{"compound": "LaAu2Ge2", "space_group": "P4/nmm", "system": "neutral La-on-Au antisite (5-fold site), 30-atom cell, from the pure elements", "method": "DFT-HSE06", "remark": "doubtful: it includes the strain energy of another functional's geometry", "defect formation energy [eV]": 1.9}
{"compound": "MgCdHg2Se4", "space_group": "P3m1, trigonal", "method": "LAK", "calculated widest gap near the Fermi level [eV]": 0.490, "calculated gap between filled and empty levels [eV]": 0.490}
{"compound": "Y2PtSi", "system": "(001)-oriented film, ~7 Å thick, indexed on the ordered crystal's axes, outermost Y replaced by Lu", "method": "DFT-HSE06", "calculated band gap [eV]": 0.0}
{"compound": "Zn4Si3GeAs8", "space_group": "C2, monoclinic", "method": "DFT-r2SCAN", "density [g/cm³]": 4.828, "mean distance to the nearest neighbour [Å]": 2.368, "lattice constant a [Å]": 7.938, "lattice constant b [Å]": 11.09, "lattice constant c [Å]": 7.955, "β of the conventional cell [°]": 90.02}
{"compound": "Rh8Sn", "space_group": "I4/mmm, tetragonal", "system": "(001) surface plane, 3.8 Å thick", "method": "HSEsol", "calculated band gap [eV]": 0.0}
{"compound": "rhombohedral EuOF", "system": "(0001) surface plane, 6.4 Å thick", "method": "DFT-PBEsol", "work function [eV]": 5.4}
{"compound": "Ba4PtPd2", "space_group": "I-42d, tetragonal", "system": "neutral Pd on the Pt site (Pd_Pt), 28-atom supercell, referenced to the pure elements", "method": "DFT-r2SCAN", "defect formation energy [eV]": 0.7}
{"compound": "Mg3Ir2PdIn3", "system": "(10-10)-oriented film, ~13 Å thick, indexed on the ordered crystal's axes, outermost In replaced by Hg", "method": "DFT-r2SCAN", "density of states within about 0.2 eV of the Fermi level [states/eV per atom]": 0.428}
{"compound": "LaPtAuSi2", "space_group": "P4/nmm", "method": "PET-OMat-S (machine-learned potential)", "remark": "without LO-TO splitting", "top optical phonon [cm⁻¹]": 344}
{"compound": "CaNiAsN", "space_group": "P4/nmm, tetragonal", "system": "(100) surface plane, 3.7 Å thick", "method": "DFT-HSE06", "ionization potential [eV]": 3.4}
{"compound": "Rb2PoBr6", "space_group": "Fm-3m, cubic", "system": "In at the Po position (In_Po), site fraction 1/4", "method": "DFT (LDA)", "remark": "doubtful", "net spin moment of the cell [μB]": 0.449, "largest spin moment on one atom [μB]": 0.051}
{"compound": "BaZnIn", "space_group": "C2/m", "system": "(010) surface, 10.0 Å film", "method": "DFT-r2SCAN", "remark": "doubtful: it includes the strain energy of another functional's geometry", "surface energy [J/m²]": 0.6}
{"compound": "AgSbSe3", "space_group": "C2/m", "system": "neutral Sb vacancy, 30-atom cell, from the pure elements", "method": "r2SCAN+D3(BJ)", "remark": "doubtful: it includes the strain energy of another functional's geometry", "defect formation energy [eV]": 1.9}
{"compound": "Sc8Si4CN", "space_group": "Cmmm, orthorhombic", "method": "DFT-PBEsol", "density of states within about 0.4 eV of the Fermi level [states/eV per atom]": 0.534, "energy of mixing from Sc4Si2N and Sc4Si2C in the I4/mmm structure [meV/atom]": -1.181}
{"compound": "kesterite-type Cu2ZnGeTe4", "system": "Ca at the Zn position (Ca_Zn), site fraction 1/4", "method": "DFT-HSE06", "remark": "doubtful", "calculated widest gap near the Fermi level [eV]": 0.797}
{"compound": "VMoMnFeAl", "space_group": "R3m", "system": "Ga substituting for Al, 1 in 7", "method": "DFT-HSE06", "density of states within about 0.4 eV of the Fermi level [states/eV per atom]": 0.364}
{"compound": "Ca2Cu2Ga", "system": "(100) film, about 8 Å thick, with Cd for the outermost Ca", "method": "GAM", "density of states within about 0.2 eV of the Fermi level [states/eV per atom]": 0.579}
{"compound": "Zr4CuC2N", "space_group": "R-3m, rhombohedral", "system": "neutral vacancy on the Zr sublattice (V_Zr) (3-fold site), 32-atom supercell, referenced to the pure elements", "method": "DFT-PBEsol", "defect formation energy [eV]": 4.4}
{"compound": "Sn5Si7", "space_group": "Pmm2, orthorhombic", "system": "neutral vacancy on the Si sublattice (V_Si) (site 5 of 7), 24-site supercell, μ_Sn at the Sn-rich limit", "method": "DFT (LDA)", "defect formation energy [eV]": 2.5}
{"compound": "Ag2SiS3", "space_group": "P21/c", "system": "Pt substituting for Ag (4-fold site), 1 in 8", "method": "r2SCAN+rVV10", "calculated widest gap near the Fermi level [eV]": 1.028, "calculated gap between filled and empty levels [eV]": 0.215}
{"compound": "Ti2GaC", "space_group": "R-3m, rhombohedral", "system": "neutral vacancy on the Ga sublattice (V_Ga), 64-atom supercell, referenced to the pure elements", "method": "DFT-HSE06", "remark": "doubtful: it includes the strain energy of another functional's geometry", "defect formation energy [eV]": 2.3}
{"compound": "InAl2B3N6", "space_group": "Cm, monoclinic", "system": "neutral vacancy on the Al sublattice (V_Al) (4-fold site), 36-site supercell", "method": "WC", "remark": "doubtful: the moment doesn't fit the electron count, so bands are partly filled on this k-mesh", "net spin moment of the cell [μB]": 1.974, "largest spin moment on one atom [μB]": 0.202}
{"compound": "Pt4SSe7", "space_group": "P3m1, trigonal", "system": "P at the Se position (P_Se) (site 1 of 7), site fraction 1/21", "method": "HSE06+D3(BJ)", "density of states within about 0.4 eV of the Fermi level [states/eV per atom]": 0.118}
{"compound": "AgBi2S3F", "space_group": "P21/m", "method": "DFT-PBEsol", "shear modulus (Hill average) [GPa]": 14.46, "Young's modulus (Hill average) [GPa]": 39.67, "Poisson's ratio (Hill average)": 0.372, "longitudinal speed of sound in a polycrystal [km/s]": 3.116, "transverse speed of sound in a polycrystal [km/s]": 1.408}